{"formula": "the gas-phase addition WO2Cl2 + HCOOH → WO(HCOO)(OH)Cl2", "xc": "CCSD(T)//ωB97X-D3(BJ)", "remark": "not checked against measurements", "reaction enthalpy ΔH_r (298 K) [kJ/mol]": -40.3}
{"formula": "IrCl3 + SiH3N(CH3)2 → Ir(N(CH3)2)Cl2 + SiH3Cl (ligand exchange, gas phase)", "xc": "PW6B95-D3(BJ)//ωB97X-D3(BJ)", "remark": "not checked against measurements; strong spin-orbit coupling is left out", "reaction enthalpy ΔH_r (298 K) [kJ/mol]": -104.1}
{"formula": "insertion reaction CuI + SiF2 → Cu(SiF2I) in the gas phase", "xc": "CCSD(T)//ωB97X-D3(BJ)", "remark": "the same calculation in ωB97M-V missed its lab check on transition metals' reaction enthalpies; a species has a lower, rearranged form", "reaction enthalpy ΔH_r (298 K) [kJ/mol]": -111.3}
{"formula": "gas-phase formation of WBr3F2 and HBr from WBr4F and HF by protonolysis", "xc": "ωB97M-V//ωB97X-D3(BJ)", "remark": "this method missed its lab check on transition metals' reaction enthalpies; strong spin-orbit coupling is left out", "reaction enthalpy ΔH_r (298 K) [kJ/mol]": -21.2, "reaction Gibbs free energy (T = 100 °C, p = 1 bar) [kJ/mol]": -23.4, "reaction Gibbs free energy (T = 200 °C, p = 1 bar) [kJ/mol]": -24.2, "reaction Gibbs free energy (T = 300 °C, p = 1 bar) [kJ/mol]": -25.0, "reaction Gibbs free energy (T = 400 °C, p = 1 bar) [kJ/mol]": -25.8}
{"formula": "the gas-phase ligand exchange In(CH3)F2 + Al(CH3)3 → In(CH3)2F + Al(CH3)2F", "xc": "r2SCAN-D4//ωB97X-D3(BJ)", "remark": "not checked against measurements", "reaction enthalpy ΔH_r (298 K) [kJ/mol]": -117.4}
{"formula": "gas-phase protolysis NiCp2 + PH3 → Ni(PH2)Cp + CpH", "xc": "PW6B95-D3(BJ)//ωB97X-D3(BJ)", "remark": "the same calculation in ωB97M-V missed its lab check on transition metals' reaction enthalpies", "reaction enthalpy ΔH_r (298 K) [kJ/mol]": 121.4}
{"formula": "the gas-phase protolysis VOCl3 + N2H4 → VO(NH2NH)Cl2 + HCl", "xc": "CCSD(T)//ωB97X-D3(BJ)", "remark": "the same calculation in ωB97M-V missed its lab check on transition metals' reaction enthalpies", "reaction enthalpy ΔH_r (298 K) [kJ/mol]": -24.7}
{"formula": "the gas-phase abstraction Al(C2H5)3 + NH2 → Al(CH3CH)(C2H5)2 + NH3", "xc": "PW6B95-D3(BJ)//ωB97X-D3(BJ)", "reaction enthalpy ΔH_r (298 K) [kJ/mol]": -62.9}
{"formula": "gas-phase protolysis MnCp2 + CH3OH → Mn(CH3O)Cp + CpH", "xc": "PW6B95-D3(BJ)//ωB97X-D3(BJ)", "remark": "the same calculation in ωB97M-V missed its lab check on transition metals' reaction enthalpies; a ground state's spin is unsure", "reaction enthalpy ΔH_r (298 K) [kJ/mol]": 47.4}
{"formula": "ligand-exchange pathway from WOF4 + SiCl(CH3)3 to WOClF3 + SiF(CH3)3 in the gas phase", "xc": "r2SCAN-D4//ωB97X-D3(BJ)", "remark": "not checked against measurements", "reaction enthalpy ΔH_r (298 K) [kJ/mol]": -14.2}
{"formula": "gas-phase formation of TiBr2Cl2 and HBr from TiBr3Cl and HCl by protonolysis", "xc": "r2SCAN-D4//ωB97X-D3(BJ)", "remark": "the same calculation in ωB97M-V missed its lab check on transition metals' reaction enthalpies", "reaction enthalpy ΔH_r (298 K) [kJ/mol]": -0.1}
{"formula": "gas-phase ligand exchange Al(CH3CH(CH3)O)(CH3)2 + SiCl(CH3)3 → Al(CH3CH(CH3)O)(CH3)Cl + Si(CH3)4", "xc": "PBE0-D3(BJ)//ωB97X-D3(BJ)", "remark": "not checked against measurements", "reaction enthalpy ΔH_r (298 K) [kJ/mol]": -53.5}
{"formula": "gas-phase oxidative addition Rh[MeNC(Me)NMe](CO) + SiH2Cl2 → Rh[MeNC(Me)NMe](SiH2Cl)Cl(CO)", "case": "Me-amd: N,N'-dimethylacetamidinate", "xc": "ωB97M-V//ωB97X-D3(BJ)", "remark": "this method missed its lab check on transition metals' reaction enthalpies", "reaction enthalpy ΔH_r (298 K) [kJ/mol]": -135.4, "reaction Gibbs free energy (T = 100 °C, p = 1 bar) [kJ/mol]": -66.5, "reaction Gibbs free energy (T = 200 °C, p = 1 bar) [kJ/mol]": -47.5, "reaction Gibbs free energy (T = 300 °C, p = 1 bar) [kJ/mol]": -28.6, "reaction Gibbs free energy (T = 400 °C, p = 1 bar) [kJ/mol]": -9.8}
{"formula": "gas-phase reaction (MeCp)Rh(1,3-chd) + CH3OH → Rh(CH3O)(1,3-chd) + MeCpH", "case": "MeCpH: 1-methylcyclopentadiene, chd: 1,3-cyclohexadiene", "xc": "PW6B95-D3(BJ)//ωB97X-D3(BJ)", "remark": "the same calculation in ωB97M-V missed its lab check on transition metals' reaction enthalpies", "reaction enthalpy ΔH_r (298 K) [kJ/mol]": 176.0}
{"formula": "gas-phase oxidative addition Ru(cod)(CO)2 + CH3CH2I → Ru(C2H5)(cod)I(CO)2", "case": "cod: 1,5-cyclooctadiene", "xc": "ωB97M-V//ωB97X-D3(BJ)", "remark": "this method missed its lab check on transition metals' reaction enthalpies", "reaction enthalpy ΔH_r (298 K) [kJ/mol]": -153.1, "reaction Gibbs free energy (T = 100 °C, p = 1 bar) [kJ/mol]": -79.3, "reaction Gibbs free energy (T = 200 °C, p = 1 bar) [kJ/mol]": -59.3, "reaction Gibbs free energy (T = 300 °C, p = 1 bar) [kJ/mol]": -39.5, "reaction Gibbs free energy (T = 400 °C, p = 1 bar) [kJ/mol]": -19.8}
{"formula": "gas-phase formation of Ta(OH)3Cl2 and CH4 from Ta(CH3)(OH)2Cl2 and H2O by protonolysis", "xc": "CCSD(T)//ωB97X-D3(BJ)", "remark": "the same calculation in ωB97M-V missed its lab check on transition metals' reaction enthalpies", "reaction enthalpy ΔH_r (298 K) [kJ/mol]": -140.3}